Computed values

Within r2SCAN+U, orthorhombic manganese gallate in Imma (remark: without scattering by spins) is found to have an a-axis lattice thermal conductivity κ_lat at 300 K (r2SCAN+U, phonon BTE) of 15.63 W/(m K), a b-axis κL at 300 K from the phonon BTE with r2SCAN+U of 16.42 W/(m K), a phonon thermal conductivity in the c direction at 300 K from the BTE with r2SCAN+U force constants of 17.73 W/(m K), a largest principal value of the r2SCAN+U BTE lattice thermal conductivity tensor at 300 K of 17.73 W/(m K) and an orientation-averaged κph at 300 K with all elements monoisotopic (Boltzmann transport, r2SCAN with a Hubbard U correction) of 16.67 W/(m K).
Within r2SCAN+U, monoclinic Rb3CuO2 in P21/c is found to have an a-axis lattice thermal conductivity κ_lat at 300 K (r2SCAN+U, phonon BTE) of 0.79 W/(m K), a b-axis κL at 300 K from the phonon BTE with r2SCAN+U of 0.74 W/(m K), a phonon thermal conductivity in the c direction at 300 K from the BTE with r2SCAN+U force constants of 0.73 W/(m K), a largest principal value of the r2SCAN+U BTE lattice thermal conductivity tensor at 300 K of 0.87 W/(m K), a thermal-conductivity-weighted median phonon mean free path Λ50 at 300 K (Boltzmann transport, r2SCAN with Hubbard U) of 12.1 nm and an orientation-averaged κph at 300 K with all elements monoisotopic (Boltzmann transport, r2SCAN with a Hubbard U correction) of 0.77 W/(m K).
tetragonal Ba2CuScO4 in P4/mmm was studied in r2SCAN+U+rVV10, where its a-axis lattice thermal conductivity κ_lat at 300 K (r2SCAN+U, phonon BTE) equals 4.78 W/(m K), its b-axis κL at 300 K from the phonon BTE with r2SCAN+U equals 4.78 W/(m K), its phonon thermal conductivity in the c direction at 300 K from the BTE with r2SCAN+U force constants equals 3.68 W/(m K), its Γ_4ph/Γ_total of heat-carrying phonons at 300 K (r2SCAN+U, BTE) equals 10.9 %, its thermal-conductivity-weighted median phonon mean free path Λ50 at 300 K (Boltzmann transport, r2SCAN with Hubbard U) equals 12.1 nm and its orientation-averaged κph at 300 K with all elements monoisotopic (Boltzmann transport, r2SCAN with a Hubbard U correction) equals 4.43 W/(m K).
schafarzikite-type MnSb2O4 was studied in r2SCAN+U (remark: without scattering by spins), where its a-axis lattice thermal conductivity κ_lat at 300 K (r2SCAN+U, phonon BTE) equals 2.44 W/(m K), its b-axis κL at 300 K from the phonon BTE with r2SCAN+U equals 2.44 W/(m K), its phonon thermal conductivity in the c direction at 300 K from the BTE with r2SCAN+U force constants equals 3.42 W/(m K), its largest principal value of the r2SCAN+U BTE lattice thermal conductivity tensor at 300 K equals 3.42 W/(m K) and its orientation-averaged κph at 300 K with all elements monoisotopic (Boltzmann transport, r2SCAN with a Hubbard U correction) equals 2.79 W/(m K).
Mg2Ge3O8 in P63mc was studied in r2SCAN+U, where its a-axis lattice thermal conductivity κ_lat at 300 K (r2SCAN+U, phonon BTE) equals 15.48 W/(m K), its b-axis κL at 300 K from the phonon BTE with r2SCAN+U equals 15.48 W/(m K), its phonon thermal conductivity in the c direction at 300 K from the BTE with r2SCAN+U force constants equals 9.85 W/(m K), its largest principal value of the r2SCAN+U BTE lattice thermal conductivity tensor at 300 K equals 15.48 W/(m K), its thermal-conductivity-weighted median phonon mean free path Λ50 at 300 K (Boltzmann transport, r2SCAN with Hubbard U) equals 62.7 nm and its orientation-averaged κph at 300 K with all elements monoisotopic (Boltzmann transport, r2SCAN with a Hubbard U correction) equals 14.01 W/(m K).
trigonal Co4Ta2O9 in P-3c1 was studied in r2SCAN+U+rVV10 (remark: without scattering by spins), where its a-axis lattice thermal conductivity κ_lat at 300 K (r2SCAN+U, phonon BTE) equals 5.79 W/(m K), its b-axis κL at 300 K from the phonon BTE with r2SCAN+U equals 5.79 W/(m K), its phonon thermal conductivity in the c direction at 300 K from the BTE with r2SCAN+U force constants equals 5.77 W/(m K), its orientation-averaged κph at 300 K with all elements monoisotopic (Boltzmann transport, r2SCAN with a Hubbard U correction) equals 5.81 W/(m K) and its largest principal value of the r2SCAN+U BTE lattice thermal conductivity tensor at 300 K equals 5.79 W/(m K).
Within r2SCAN+U, monoclinic Li4PbMnO6 in C2 (remark: without scattering by spins) is found to have an a-axis lattice thermal conductivity κ_lat at 300 K (r2SCAN+U, phonon BTE) of 2.81 W/(m K), a b-axis κL at 300 K from the phonon BTE with r2SCAN+U of 2.37 W/(m K), a phonon thermal conductivity in the c direction at 300 K from the BTE with r2SCAN+U force constants of 2.64 W/(m K), a largest principal value of the r2SCAN+U BTE lattice thermal conductivity tensor at 300 K of 3.02 W/(m K) and an orientation-averaged κph at 300 K with all elements monoisotopic (Boltzmann transport, r2SCAN with a Hubbard U correction) of 2.52 W/(m K).
spinel cobalt chromite in Fd-3m was studied in r2SCAN+U (remark: without scattering by spins), where its a-axis lattice thermal conductivity κ_lat at 300 K (r2SCAN+U, phonon BTE) equals 54.06 W/(m K), its b-axis κL at 300 K from the phonon BTE with r2SCAN+U equals 54.06 W/(m K), its phonon thermal conductivity in the c direction at 300 K from the BTE with r2SCAN+U force constants equals 54.06 W/(m K), its largest principal value of the r2SCAN+U BTE lattice thermal conductivity tensor at 300 K equals 54.06 W/(m K) and its orientation-averaged κph at 300 K with all elements monoisotopic (Boltzmann transport, r2SCAN with a Hubbard U correction) equals 54.49 W/(m K).
Cu2FeO2(BO3) ludwigite was studied in r2SCAN+U (remark: without scattering by spins), where its a-axis lattice thermal conductivity κ_lat at 300 K (r2SCAN+U, phonon BTE) equals 8.45 W/(m K), its b-axis κL at 300 K from the phonon BTE with r2SCAN+U equals 4.52 W/(m K), its phonon thermal conductivity in the c direction at 300 K from the BTE with r2SCAN+U force constants equals 4.86 W/(m K), its largest principal value of the r2SCAN+U BTE lattice thermal conductivity tensor at 300 K equals 9.32 W/(m K) and its orientation-averaged κph at 300 K with all elements monoisotopic (Boltzmann transport, r2SCAN with a Hubbard U correction) equals 6.14 W/(m K).
Within r2SCAN+U, tetragonal iron aluminate in I41/amd (remark: without scattering by spins) is found to have an a-axis lattice thermal conductivity κ_lat at 300 K (r2SCAN+U, phonon BTE) of 15.80 W/(m K), a b-axis κL at 300 K from the phonon BTE with r2SCAN+U of 15.80 W/(m K), a phonon thermal conductivity in the c direction at 300 K from the BTE with r2SCAN+U force constants of 13.40 W/(m K), a largest principal value of the r2SCAN+U BTE lattice thermal conductivity tensor at 300 K of 15.80 W/(m K) and an orientation-averaged κph at 300 K with all elements monoisotopic (Boltzmann transport, r2SCAN with a Hubbard U correction) of 15.05 W/(m K).
Within r2SCAN+U, triclinic CrZr2O6 in P-1 (remark: without scattering by spins) is found to have an a-axis lattice thermal conductivity κ_lat at 300 K (r2SCAN+U, phonon BTE) of 10.11 W/(m K), a b-axis κL at 300 K from the phonon BTE with r2SCAN+U of 8.03 W/(m K), a phonon thermal conductivity in the c direction at 300 K from the BTE with r2SCAN+U force constants of 8.78 W/(m K), a largest principal value of the r2SCAN+U BTE lattice thermal conductivity tensor at 300 K of 10.29 W/(m K) and an orientation-averaged κph at 300 K with all elements monoisotopic (Boltzmann transport, r2SCAN with a Hubbard U correction) of 8.85 W/(m K).
Within r2SCAN+U, huntite-type lanthanum iron borate (remark: without scattering by spins) is found to have an a-axis lattice thermal conductivity κ_lat at 300 K (r2SCAN+U, phonon BTE) of 4.11 W/(m K), a b-axis κL at 300 K from the phonon BTE with r2SCAN+U of 4.11 W/(m K), a phonon thermal conductivity in the c direction at 300 K from the BTE with r2SCAN+U force constants of 4.06 W/(m K), a largest principal value of the r2SCAN+U BTE lattice thermal conductivity tensor at 300 K of 4.11 W/(m K) and an orientation-averaged κph at 300 K with all elements monoisotopic (Boltzmann transport, r2SCAN with a Hubbard U correction) of 4.13 W/(m K).
trigonal CaCo2F6 in P-31m was studied in r2SCAN+U (remark: without scattering by spins), where its a-axis lattice thermal conductivity κ_lat at 300 K (r2SCAN+U, phonon BTE) equals 6.63 W/(m K), its b-axis κL at 300 K from the phonon BTE with r2SCAN+U equals 6.63 W/(m K), its phonon thermal conductivity in the c direction at 300 K from the BTE with r2SCAN+U force constants equals 4.79 W/(m K), its largest principal value of the r2SCAN+U BTE lattice thermal conductivity tensor at 300 K equals 6.63 W/(m K) and its orientation-averaged κph at 300 K with all elements monoisotopic (Boltzmann transport, r2SCAN with a Hubbard U correction) equals 6.02 W/(m K).
BaFe(SO4)2 in P-1 was studied in r2SCAN+U (remark: without scattering by spins), where its a-axis lattice thermal conductivity κ_lat at 300 K (r2SCAN+U, phonon BTE) equals 1.71 W/(m K), its b-axis κL at 300 K from the phonon BTE with r2SCAN+U equals 1.71 W/(m K), its phonon thermal conductivity in the c direction at 300 K from the BTE with r2SCAN+U force constants equals 1.47 W/(m K), its largest principal value of the r2SCAN+U BTE lattice thermal conductivity tensor at 300 K equals 1.79 W/(m K) and its orientation-averaged κph at 300 K with all elements monoisotopic (Boltzmann transport, r2SCAN with a Hubbard U correction) equals 1.65 W/(m K).
monoclinic ZrVO4 in P2/c was studied in r2SCAN+U (remark: without scattering by spins), where its a-axis lattice thermal conductivity κ_lat at 300 K (r2SCAN+U, phonon BTE) equals 9.54 W/(m K), its b-axis κL at 300 K from the phonon BTE with r2SCAN+U equals 6.12 W/(m K), its phonon thermal conductivity in the c direction at 300 K from the BTE with r2SCAN+U force constants equals 10.36 W/(m K), its largest principal value of the r2SCAN+U BTE lattice thermal conductivity tensor at 300 K equals 10.66 W/(m K) and its orientation-averaged κph at 300 K with all elements monoisotopic (Boltzmann transport, r2SCAN with a Hubbard U correction) equals 8.78 W/(m K).
CaVP2O7 in P-1 was studied in r2SCAN+U (remark: without scattering by spins), where its a-axis lattice thermal conductivity κ_lat at 300 K (r2SCAN+U, phonon BTE) equals 2.89 W/(m K), its b-axis κL at 300 K from the phonon BTE with r2SCAN+U equals 3.57 W/(m K), its phonon thermal conductivity in the c direction at 300 K from the BTE with r2SCAN+U force constants equals 2.42 W/(m K), its largest principal value of the r2SCAN+U BTE lattice thermal conductivity tensor at 300 K equals 3.62 W/(m K) and its orientation-averaged κph at 300 K with all elements monoisotopic (Boltzmann transport, r2SCAN with a Hubbard U correction) equals 2.96 W/(m K).